Simulation summary

When an O atom (neighbours Ga at 1.82 Å (which has 4 O), Ga at 1.93 Å (5 O), Zn at 2.01 Å (4 O); 1.91 Å from the defect) at an O vacancy (charge +2; the missing O was bonded to 2 Ga and 1 Zn; nearest metals Zn at 2.1 Å, Ga at 2.1 Å, Ga at 2.5 Å, Ga at 3.1 Å and Ga at 3.7 Å) in amorphous Ga-Zn oxide (Ga:Zn = 1:1) is calculated with LAK on r2SCAN geometries (remark: such values missed their lab check; a learned potential made the glass; includes a lasting rearrangement of the glass), the quadrupole coupling C_Q of ¹⁷O is 5.16 MHz and the field-gradient asymmetry η is 0.86.
We ran HSE06 on r2SCAN geometries on an O atom (bonded to 2 Ga and 1 Zn; 3.41 Å from the defect) at an O vacancy (charge 0; the missing O was bonded to 1 Ga and 3 Zn; nearest metals Zn at 1.4 Å, Ga at 1.6 Å, Zn at 2.4 Å, Zn at 2.6 Å and Zn at 3.3 Å) in amorphous In-Ga-Zn oxide (In:Ga:Zn = 1:3:6) (remark: such values missed their lab check; a learned potential made the glass; includes a lasting rearrangement of the glass) and found that its quadrupole coupling C_Q of ¹⁷O is 5.65 MHz.
We ran HSE06 on r2SCAN geometries on an O atom (bonded to 4 In; 2.70 Å from the defect) at an O vacancy holding two H (charge 0; as two H on metals; the missing O was bonded to 4 In; nearest metals In at 2.0 Å, In at 2.2 Å, In at 2.3 Å, In at 2.4 Å and In at 3.3 Å) in amorphous In₂O₃ (remark: such values missed their lab check; a learned potential made the glass) and found that its quadrupole coupling C_Q of ¹⁷O is -1.92 MHz.
We ran LAK on r2SCAN geometries on an O atom (neighbours In at 2.12 Å (which has 5 O), In at 2.16 Å (5 O), In at 2.27 Å (5 O), In at 2.34 Å (4 O); 3.14 Å from the defect) at an O vacancy with one H 2.3 Å away (charge -1; as H on metal; the missing O was bonded to 4 In; the metals nearest to the vacant site are Ga at 1.6 Å, In at 2.2 Å, In at 2.3 Å, In at 2.6 Å and In at 3.7 Å) in amorphous In-Ga oxide (In:Ga = 3:1) (remark: such values missed their lab check; a learned potential made the glass; it may ionize in a larger cell; metals trap two of the electrons, and in HSE06 such forms are almost never as stable as charge +1) and found that its quadrupole coupling C_Q of ¹⁷O is -2.15 MHz and its field-gradient asymmetry η is 0.60.
We ran LAK on r2SCAN geometries on an O atom (bonded to 3 In and 1 Ga; 3.39 Å from the defect) at interstitial H (charge +1; as a hydroxyl; nearest metals In at 2.4 Å, In at 2.4 Å, In at 2.7 Å, Ga at 2.7 Å and Ga at 2.9 Å) in amorphous In-Ga-O with In:Ga = 2:1 (remark: such values missed their lab check; a learned potential made the glass) and found that its quadrupole coupling C_Q of ¹⁷O is -2.49 MHz.
When an O atom (bonded to 2 In and 2 Zn; 2.93 Å from the defect) at an O vacancy holding one H (charge +1; as H on metal; the missing O was bonded to 4 Zn; nearest metals Zn at 1.9 Å, Zn at 2.0 Å, Zn at 2.0 Å, Zn at 2.6 Å and In at 3.0 Å) in amorphous In-Zn oxide (In:Zn = 1:5) is calculated with HSE06 on r2SCAN geometries (remark: such values missed their lab check; a learned potential made the glass; the sign means little, as η is near 1), the quadrupole coupling C_Q of ¹⁷O is 2.86 MHz.
When an O atom (bonded to 3 In; to 4 In without the defect; 1.76 Å from the defect) at an O vacancy (charge +2; the missing O was bonded to 4 In and 1 Zn; nearest metals Zn at 2.3 Å, In at 2.4 Å, In at 2.4 Å, In at 2.5 Å and In at 2.8 Å) in amorphous In-Zn-O with In:Zn = 2:1 is calculated with LAK on r2SCAN geometries (remark: such values missed their lab check; a learned potential made the glass; includes a lasting rearrangement of the glass), the quadrupole coupling C_Q of ¹⁷O is 3.52 MHz.
We ran r²SCAN on an O atom (bonded to 2 In and 2 Zn; 1.75 Å from the defect) at interstitial H (charge -1; as a hydroxyl; nearest metals Zn at 2.5 Å, In at 2.5 Å, Zn at 2.6 Å, In at 2.7 Å and Zn at 2.7 Å) in amorphous In-Zn-O with In:Zn = 1:3 (remark: such values missed their lab check; a learned potential made the glass; it may ionize in a larger cell; metals trap two of the electrons, and in HSE06 such forms are almost never as stable as charge +1) and found that its quadrupole coupling C_Q of ¹⁷O is 2.33 MHz and its field-gradient asymmetry η is 0.26.
When an O atom (bonded to 3 In; 3.39 Å from the defect) at an O vacancy holding one H (charge +1; as H on metal; the missing O was bonded to 2 Ga; nearest metals Ga at 1.8 Å, Ga at 2.0 Å, Ga at 2.7 Å, In at 3.3 Å and In at 3.6 Å) in amorphous In-Ga-O with In:Ga = 1:2 is calculated with HSE06 on r2SCAN geometries (remark: such values missed their lab check; a learned potential made the glass), the quadrupole coupling C_Q of ¹⁷O is 4.79 MHz.
When an O atom (bonded to 1 In, 1 Ga and 1 Zn; 3.74 Å from the defect) at interstitial H (charge +1; as a hydroxyl; nearest metals Zn at 2.6 Å, In at 2.6 Å, In at 2.7 Å, Zn at 2.9 Å and Ga at 3.2 Å) in amorphous phase of InGaZnO₄ (270 K/ps quench) is calculated with r²SCAN (remark: such values missed their lab check; a learned potential made the glass; includes a lasting rearrangement of the glass), the quadrupole coupling C_Q of ¹⁷O is 4.61 MHz and the field-gradient asymmetry η is 0.47.
When an O atom (bonded to 3 Ga; 3.57 Å from the defect) at interstitial H (charge -1; as H on metal; nearest metals Ga at 1.7 Å, Ga at 1.8 Å, Ga at 2.6 Å, Ga at 2.9 Å and Ga at 3.2 Å) in amorphous Ga₂O₃ is calculated with HSE06 on r2SCAN geometries (remark: such values missed their lab check; a learned potential made the glass; usually not the lowest form at this charge), the quadrupole coupling C_Q of ¹⁷O is 4.97 MHz.
When an O atom (neighbours Ga at 1.85 Å (which has 5 O), Ga at 2.00 Å (6 O), In at 2.13 Å (6 O); 2.84 Å from the defect) at interstitial H (charge -1; as H on metal; nearest metals Ga at 1.5 Å, Ga at 2.6 Å, Ga at 2.6 Å, In at 2.9 Å and Zn at 3.2 Å) in amorphous In-Ga-Zn-O (In:Ga:Zn = 1:4:1) is calculated with LAK on r2SCAN geometries (remark: such values missed their lab check; a learned potential made the glass; usually not the lowest form at this charge; includes a lasting rearrangement of the glass), the quadrupole coupling C_Q of ¹⁷O is 4.27 MHz and the field-gradient asymmetry η is 0.88.
We ran HSE06 on r2SCAN geometries on an O atom (bonded to 2 In and 1 Ga; 3.92 Å from the defect) at an O vacancy (charge +2; the missing O was bonded to 2 In and 2 Ga; nearest metals Ga at 1.7 Å, Ga at 2.2 Å, In at 2.5 Å, In at 2.9 Å and Ga at 3.1 Å) in amorphous In-Ga-O with In:Ga = 1:5 (remark: such values missed their lab check; a learned potential made the glass; includes a lasting rearrangement of the glass) and found that its quadrupole coupling C_Q of ¹⁷O is 4.18 MHz.
When an O atom (bonded to 2 In, 1 Ga and 1 Zn; 2.40 Å from the defect) at an O vacancy holding one H (charge -1; as H on metal; the missing O was bonded to 3 In and 1 Ga; nearest metals In at 2.2 Å, In at 2.6 Å, Ga at 2.7 Å, In at 2.8 Å and In at 3.3 Å) in amorphous In-Ga-Zn oxide (In:Ga:Zn = 5:1:6) is calculated with r²SCAN (remark: such values missed their lab check; a learned potential made the glass; it may ionize in a larger cell; metals trap two of the electrons, and in HSE06 such forms are almost never as stable as charge +1), the quadrupole coupling C_Q of ¹⁷O is -3.50 MHz and the field-gradient asymmetry η is 0.34.
We ran r²SCAN on an O atom (bonded to 1 In, 1 Ga and 1 Zn; 3.19 Å from the defect) at an O vacancy with one H 3.0 Å away (charge -1; as H on metal; the missing O was bonded to 2 Ga and 1 Zn; the metals nearest to the vacant site are Zn at 1.8 Å, In at 2.0 Å, In at 2.5 Å, Ga at 3.3 Å and Ga at 3.5 Å) in amorphous In-Ga-Zn-O (In:Ga:Zn = 2:3:1) (remark: such values missed their lab check; a learned potential made the glass; metals trap two of the electrons, and in HSE06 such forms are almost never as stable as charge +1; includes a lasting rearrangement of the glass) and found that its quadrupole coupling C_Q of ¹⁷O is 5.30 MHz and its field-gradient asymmetry η is 0.32.
When an O atom (bonded to 4 Zn at 1.85 to 2.48 Å) in amorphous Ga-Zn-O with Ga:Zn = 1:2 (pristine, quenched model 4) is calculated with r²SCAN (remark: such values missed their lab check; a learned potential made the glass), the quadrupole coupling C_Q of ¹⁷O is 3.22 MHz and the field-gradient asymmetry η is 0.68.
We ran LAK on r2SCAN geometries on an O atom (bonded to 3 In and 1 Ga; 2.84 Å from the defect) at an O vacancy with one H 3.6 Å away (charge -1; as H on metal; the missing O was bonded to 3 In; the metals nearest to the vacant site are Ga at 1.7 Å, In at 1.7 Å, In at 2.3 Å, In at 3.1 Å and In at 3.1 Å) in amorphous In-Ga-Zn-O (In:Ga:Zn = 3:1:1) (remark: such values missed their lab check; a learned potential made the glass; it may ionize in a larger cell; metals trap two of the electrons, and in HSE06 such forms are almost never as stable as charge +1) and found that its quadrupole coupling C_Q of ¹⁷O is -2.84 MHz.
We ran HSE06 on r2SCAN geometries on an O atom (bonded to 1 In and 3 Zn; 3.29 Å from the defect) at interstitial H (charge -1; as H on metal; nearest metals Zn at 1.7 Å, In at 1.9 Å, Zn at 2.9 Å, Zn at 3.4 Å and Ga at 3.5 Å) in amorphous In-Ga-Zn oxide (In:Ga:Zn = 2:1:3) (remark: such values missed their lab check; a learned potential made the glass; usually not the lowest form at this charge; includes a lasting rearrangement of the glass) and found that its quadrupole coupling C_Q of ¹⁷O is 3.03 MHz.
When an O atom (bonded to 1 In, 2 Ga and 2 Zn; to 1 In, 2 Ga and 1 Zn without the defect; 3.44 Å from the defect) at an O vacancy with one H 3.3 Å away (charge -1; as H on metal; the missing O was bonded to 3 In and 1 Zn; the metals nearest to the vacant site are In at 1.7 Å, In at 2.1 Å, In at 2.5 Å, In at 2.7 Å and Zn at 3.7 Å) in amorphous In-Ga-Zn-O (In:Ga:Zn = 3:1:2) is calculated with r²SCAN (remark: such values missed their lab check; a learned potential made the glass; it may ionize in a larger cell; metals trap two of the electrons, and in HSE06 such forms are almost never as stable as charge +1), the quadrupole coupling C_Q of ¹⁷O is 3.22 MHz and the field-gradient asymmetry η is 0.41.
When an O atom (bonded to 2 In and 1 Ga; 3.82 Å from the defect) at interstitial H (charge -1; as a hydroxyl; nearest metals Zn at 2.3 Å, In at 2.6 Å, In at 2.6 Å, Zn at 2.9 Å and In at 3.0 Å) in amorphous In-Ga-Zn-O (In:Ga:Zn = 4:1:1) is calculated with HSE06 on r2SCAN geometries (remark: such values missed their lab check; a learned potential made the glass; it may ionize in a larger cell; metals trap two of the electrons, and in HSE06 such forms are almost never as stable as charge +1), the quadrupole coupling C_Q of ¹⁷O is 4.66 MHz.
We ran LAK on r2SCAN geometries on an O atom (bonded to 3 Zn; 3.07 Å from the defect) at an O vacancy with one H 2.5 Å away (charge -1; as H on metal; the missing O was bonded to 1 Ga and 3 Zn; the metals nearest to the vacant site are Ga at 1.6 Å, Zn at 1.6 Å, Zn at 1.7 Å, Zn at 2.5 Å and Ga at 3.2 Å) in amorphous Ga-Zn-O with Ga:Zn = 1:5 (remark: such values missed their lab check; a learned potential made the glass; metals trap two of the electrons, and in HSE06 such forms are almost never as stable as charge +1) and found that its quadrupole coupling C_Q of ¹⁷O is 4.01 MHz.
We ran HSE06 on r2SCAN geometries on an O atom (bonded to 3 In; to 3 In and 1 Zn without the defect; 3.51 Å from the defect) at an O vacancy holding one H (charge +1; as H on metal; the missing O was bonded to 2 Ga and 1 Zn; nearest metals Ga at 1.7 Å, Zn at 2.2 Å, Ga at 2.9 Å, Ga at 3.0 Å and Zn at 3.3 Å) in amorphous In-Ga-Zn oxide (In:Ga:Zn = 1:2:1) (remark: such values missed their lab check; a learned potential made the glass; includes a lasting rearrangement of the glass) and found that its quadrupole coupling C_Q of ¹⁷O is 4.30 MHz.
We ran HSE06 on r2SCAN geometries on an O atom (bonded to 4 In at 2.21 to 2.23 Å) in amorphous In-Zn oxide (In:Zn = 5:1) (defect-free, quenched sample 7) (remark: such values missed their lab check; a learned potential made the glass; the sign means little, as η is near 1) and found that its quadrupole coupling C_Q of ¹⁷O is 1.43 MHz.
We ran HSE06 on r2SCAN geometries on an O atom (bonded to 3 In and 1 Ga; 3.62 Å from the defect) at an O vacancy (charge 0; the missing O was bonded to 2 In and 2 Ga; nearest metals Ga at 1.3 Å, In at 1.9 Å, In at 2.2 Å, Ga at 2.6 Å and Ga at 3.6 Å) in amorphous In-Ga-O with In:Ga = 1:1 (remark: such values missed their lab check; a learned potential made the glass) and found that its quadrupole coupling C_Q of ¹⁷O is -4.11 MHz.
When an O atom (bonded to 1 In, 1 Ga and 2 Zn; 2.58 Å from the defect) at an O vacancy holding one H (charge -1; as H on metal; the missing O was bonded to 1 In, 1 Ga and 1 Zn; nearest metals Ga at 1.8 Å, Zn at 1.9 Å, Zn at 2.5 Å, In at 2.7 Å and Ga at 3.6 Å) in amorphous In-Ga-Zn-O (In:Ga:Zn = 2:1:2) is calculated with LAK on r2SCAN geometries (remark: such values missed their lab check; a learned potential made the glass; it may ionize in a larger cell; metals trap two of the electrons, and in HSE06 such forms are almost never as stable as charge +1), the quadrupole coupling C_Q of ¹⁷O is -3.43 MHz.
We ran LAK on r2SCAN geometries on an O atom (bonded to 4 In; 2.63 Å from the defect) at an O vacancy (charge 0; the missing O was bonded to 4 In; nearest metals In at 1.7 Å, In at 2.1 Å, In at 2.1 Å, In at 2.3 Å and Ga at 3.3 Å) in amorphous In-Ga-Zn-O (In:Ga:Zn = 3:2:1) (remark: such values missed their lab check; a learned potential made the glass) and found that its quadrupole coupling C_Q of ¹⁷O is 2.26 MHz.
When an O atom (bonded to 3 Ga; 3.40 Å from the defect) at an O vacancy (charge 0; the missing O was bonded to 3 Ga; nearest metals Ga at 1.6 Å, Ga at 1.7 Å, Ga at 2.3 Å, Ga at 3.2 Å and Ga at 3.3 Å) in amorphous Ga-Zn-O with Ga:Zn = 5:1 is calculated with r²SCAN (remark: such values missed their lab check; a learned potential made the glass; includes a lasting rearrangement of the glass), the quadrupole coupling C_Q of ¹⁷O is 5.63 MHz and the field-gradient asymmetry η is 0.55.
We ran r²SCAN on an O atom (bonded to 3 In and 1 Zn at 1.99 to 2.24 Å) in amorphous In-Zn-O with In:Zn = 1:1 (pristine, quenched model 5) (remark: such values missed their lab check; a learned potential made the glass) and found that its quadrupole coupling C_Q of ¹⁷O is 3.89 MHz and its field-gradient asymmetry η is 0.82.
We ran r²SCAN on an O atom (bonded to 2 Ga and 1 Zn; 3.71 Å from the defect) at interstitial H (charge -1; as a hydroxyl; nearest metals Ga at 2.4 Å, Ga at 2.4 Å, Ga at 2.7 Å, Zn at 2.8 Å and Ga at 3.1 Å) in amorphous Ga-Zn-O with Ga:Zn = 2:1 (remark: such values missed their lab check; a learned potential made the glass; metals trap two of the electrons; includes a lasting rearrangement of the glass) and found that its quadrupole coupling C_Q of ¹⁷O is 5.39 MHz and its field-gradient asymmetry η is 0.34.